DFT results

2H-MoS2 [P63/mmc, no. 194], Ge replacing Mo; HSE06; transition level below conduction band (-1/-2): 0.52 eV
self-trapped holes (a peroxide at charge +2) in amorphous InGaZnO4 (cooled at 3 K/ps), on atoms within a few Å of an O site at the top of the valence band, originally bonded to Ga at 1.86 Å, Zn at 2.01 Å, Ga at 2.08 Å, Zn at 2.16 Å; DD-PBE0 (remark: a learned potential made the glass; not checked against measurements, and a related check on crystals missed; one site in one model); transition level below conduction band (+2/0): 1.95 eV; transition level above valence band (+2/0): 1.56 eV
N dopant at the O site of amorphous Ga-Zn-O with cation ratio Ga:Zn = 1:1, O site, d(O–Ga) = 1.85, 1.89 Å and d(O–Zn) = 2.12, 2.25 Å in the pristine structure; HISS (remark: a learned potential made the glass; not checked against measurements, and a related check on crystals missed; one site in one model); transition level below conduction band (+1/-1): 2.04 eV; transition level above valence band (+1/-1): 1.72 eV
N on O's site in amorphous Ga-Zn oxide (Ga:Zn = 2:1), at an O site originally bonded to Ga at 1.80 Å, Ga at 1.84 Å, Zn at 2.13 Å; HISS (remark: a learned potential made the glass; not checked against measurements, and a related check on crystals missed; a single hole may be bound too weakly; one site in one model; includes a lasting rearrangement of the glass); transition level below conduction band (+1/0): 1.99 eV; transition level below conduction band (0/-1): 1.68 eV; transition level above valence band (+1/0): 1.80 eV; transition level above valence band (0/-1): 2.11 eV
alpha-GeSe [Pnma], interstitial Cu; HSE06 (remark: a lower state may be missing; less sure for a partly filled d or f shell; this method missed its lab check); transition level below conduction band (+1/-1): 0.30 eV
α-BeO, Ta replacing Be; DD-RSH-CAM (remark: spin-orbit coupling matters here, and is left out; less sure for a partly filled d or f shell; the host's gap may be too wide); transition level below conduction band (-3/-4): 0.98 eV
Cl dopant at the O site of amorphous In-Ga-O with cation ratio In:Ga = 3:1, O site, d(O–Ga) = 1.89, 1.98 Å and d(O–In) = 2.15, 2.45 Å in the pristine structure; HISS (remark: a learned potential made the glass; not checked against measurements; one site in one model; one of its charges may have a lower form; the ion has left its site, so it's more like an interstitial near a neutral vacancy; includes a lasting rearrangement of the glass); transition level below conduction band (+1/-1): -1.46 eV
alpha-As2Te3 [C2/m], interstitial H; HSE06 (remark: a lower state may be missing; spin-orbit coupling matters here, and is left out; this method missed its lab check); transition level below conduction band (+1/-1): 0.24 eV
hydrogen interstitial (H_i) in amorphous Ga-Zn oxide with Ga:Zn = 1:5, number of atoms: 150, sample index: 2; HISS (remark: a learned potential made the glass; not checked against measurements); transition level below conduction band (+1/-1, between each charge's most stable site, counting only the hydride at -1): -0.15 eV; transition level below conduction band (+1/-1, between each charge's most stable site): -0.15 eV
a-In-Ga-Zn-O (In:Ga:Zn = 3:1:1) containing an O_i defect, site hosting a peroxo group at defect charge 0, one O having Zn and In neighbors at 1.99 and 2.18 Å respectively, its partner three In at 2.15, 2.24 and 2.64 Å; HISS (remark: a learned potential made the glass; not checked against measurements, and a related check on crystals missed; one site in one model; includes a lasting rearrangement of the glass); transition level below conduction band (0/-2): 0.88 eV; transition level above valence band (0/-2): 2.19 eV
oxygen interstitial (O_i) in amorphous In-Zn oxide with In:Zn = 1:3, site whose q = 0 relaxed structure is a peroxide, cation distances 1.98 Å (Zn) and 2.00 Å (Zn) for one O, 1.99 Å (Zn) and 2.14 Å (In) for the other; HISS (remark: a learned potential made the glass; not checked against measurements, and a related check on crystals missed; a single hole may be bound too weakly; one site in one model; includes a lasting rearrangement of the glass); transition level below conduction band (0/-1): 0.22 eV; transition level below conduction band (-1/-2): 1.59 eV; transition level above valence band (0/-1): 2.82 eV; transition level above valence band (-1/-2): 1.45 eV
a-In-Ga-Zn-O (In:Ga:Zn = 5:1:6) containing an O_i defect, site stable as a peroxide at charge 0, O coordinated by Zn (1.97 Å) and Zn (1.99 Å), its partner O by In (2.15 Å) and In (2.24 Å); DD-PBE0 (remark: a learned potential made the glass; not checked against measurements, and a related check on crystals missed; one site in one model; includes a lasting rearrangement of the glass); transition level below conduction band (0/-2): 0.93 eV
interstitial H in amorphous In-Mg oxide (In:Mg = 5:1), 145-atom sample no. 1; DD-PBE0 (remark: a learned potential made the glass; not checked against measurements); transition level below conduction band (+1/-1, between each charge's most stable site, counting only the hydride at -1): -0.89 eV; transition level below conduction band (+1/-1, between each charge's most stable site): -0.66 eV
hydrogen interstitial (H_i) in amorphous In-Si oxide with In:Si = 14:1, number of atoms: 152, sample index: 3; r2SCAN (remark: a learned potential made the glass; not checked against measurements; the RPA puts such levels lower in energy); transition level below conduction band (+1/-1, between each charge's most stable site, counting only the hydride at -1): -1.24 eV
orthorhombic Sb2Se3, B replacing Sb, substitutional on Wyckoff letter c (multiplicity 4), selenium coordination number 6, mean neighbour distance 2.95 Å; DD-RSH-CAM (remark: a charge may not be stable; a lower state may be missing); transition level below conduction band (0/-2): 0.09 eV
O vacancy holding two H in amorphous In-Ga oxide (In:Ga = 1:5), site mean; r2SCAN (remark: a learned potential made the glass; not checked against measurements; the RPA puts such levels lower in energy); transition level below conduction band (+2/0): -0.27 eV; transition level below conduction band (+2/0, after any downhill hop at each charge): -0.25 eV